InGa2PBi2 [I-4m2], +2% uniaxial strain along [100] by DFT-PBEsol → lattice constant c 18.68 Å, density 6.615 g/cm³, mean distance to the nearest neighbour 2.620 Å, shortest distance from Ga to its first shell of neighbours 2.477 Å, longest distance from Ga to its first shell of neighbours 2.715 Å, mean transverse strain -0.685 %
ordered In₀.₇₅Ga₀.₂₅Se [P3m1], +2% uniaxial strain along [11-20] by PBE+D3 (remark: doubtful: the gap is so narrow that the bands may be inverted) → electron effective mass 0.06 m_e